DFT results

Q: What does Boltzmann equation in PET-MAD, on a structure that the potential relaxed and DFT didn't give for Li2CdGeS4 (space group Pmn21) (temperature: 300)?
A: The mean phonon thermal conductivity κph at 300 K from the Peierls-Boltzmann equation with a learned interatomic potential is 5.05 W/m-K, the lattice thermal conductivity along the most conductive direction at 300 K from the Boltzmann transport equation with a machine-learned potential is 6.18 W/m-K, the lattice thermal conductivity along the least conductive direction at 300 K (BTE, machine-learned potential) is 3.63 W/m-K, the anisotropy factor κ_lat(max)/κ_lat(min) at T = 300 K from the BTE with MLIP force constants is 1.70, the direction-averaged LTC in the isotopically pure limit at 300 K (MLP-based phonon BTE) is 5.17 W/m-K and the mode-averaged relative phonon linewidth ⟨Γ/ω⟩ (MLFF + BTE, 300 K) is 1.3 %.

Task: estimate the HSE result for AlInO4Si (space group P63).
Answer: V/N 15.2 Å^3/atom